Compound, Symmetry, System, Method, Highest spin moment of any atom [Bohr magnetons]
GaAl₅P₆, P3m1, "neutral Al vacancy (VAl) (site 3 of 5), 36-atom cell", PBE+D3, 0.546